r2SCAN+rVV10 predicts that CaCuP [P6_3/mmc] has a ρ_calc of 4.11 g/cm3, an energy above the convex hull of competing phases of -125 meV/atom, a cohesive energy (E_coh) of 4.30 eV atom⁻¹ and a total density of states (TDOS) at EF of 0.04 per eV per atom. r2SCAN+rVV10 gives LiGeI3 [P1] a net spin moment of 0.00 μB/atom. r²SCAN gives Nb3C2S [R3m] a mean atomic volume of 12.7 Å3/atom. r²SCAN predicts that BaGaH5 [Pmn21] has a mean atomic volume of 14.0 Å3/atom. r2SCAN+rVV10 predicts that Tl2PbHfSe4 [C2/c] has a calculated band gap Eg of 0.80 eV. r²SCAN predicts that Mg5Ga3 [I4/mcm] has a charge-current spin polarization Pj (majority spin positive) of 0.0 %. PET-OMAD, anharmonic (SCPH) (on a structure that the potential relaxed and DFT didn't) predicts that RbSbTe2 [R-3m] (temperature: 300) has a lowest static phonon frequency in the supercell at 300 K (SCPH, machine-learned potential) of 24 cm-1, a SCPH static frequency of the lowest cell-doubling phonon at 300 K with an MLIP of 24 cm-1, a static frequency of the lowest Γ-point optical phonon, if polar, at 300 K from SCPH with a machine-learned potential of 53 cm-1, an anharmonicity measure σ^A at 300 K (SCPH, MLIP) of 0.35, a SCPH phonon free energy at 300 K using a machine learning interatomic potential of -81.8 meV/atom and a lowest temperature of dynamical stability from SCPH with an MLIP of 0.0 K. r2SCAN+rVV10 predicts that UV2O8 [Pban] has a formation energy of -2.74 eV atom⁻¹. r²SCAN predicts that MgTiO(PO4)F [Pna2_1] (spin-unpolarized) has a ρ_calc of 3.44 g/cm3 and a cohesive energy (E_coh) of 5.76 eV atom⁻¹. HSE06 predicts that MgInPO4 [R-3] has a calculated minimum direct band gap of 3.76 eV. r²SCAN gives SrICl [Pnma] a ρ_calc of 4.41 g/cm3, an energy above the convex hull of competing phases of -12 meV/atom and a cohesive energy (E_coh) of 3.87 eV atom⁻¹. In experiments on SrICl (phase not stated), the density is 4.1 g/cm³ (Eu2+-doped). GGA-PBEsol predicts that CaRh2B2N [I4/mmm] has a superconducting coherence length in the clean limit of 4035 nm, a λ × mean-squared phonon energy of 655 meV², a clean-limit London penetration depth of 48 nm and an Allen–Dynes logarithmic average frequency of 27.4 meV. HSE06 predicts that Mg2Mo3O8 [P6_3mc] has a calculated minimum direct band gap of 2.98 eV. DD-r2SCANH with spin-orbit coupling gives Bi2WO6 [Aea2] a lowest direct band-to-band transition energy minus band gap in DD-r2SCANH of 0.00 eV. r2SCAN+D4 gives ZrIrBi [F-43m] a smallest energy separation to the next band among states near the valence band maximum of 0.00 eV, a minimum eigenvalue of the hole effective-mass tensor of 0.55 m0, a hole effective mass in the heaviest direction of 0.55 m0 and an energy separation to the next band at the valence band maximum of 0.00 eV. r2SCAN with independent particles and vdW-DF-cx's gap predicts that InGa3SeS3 [P3m1] (gap: own, wavelength: 589, thickness: 500) has an ion-clamped dielectric constant within the independent-particle approximation (IPA) of 7.78.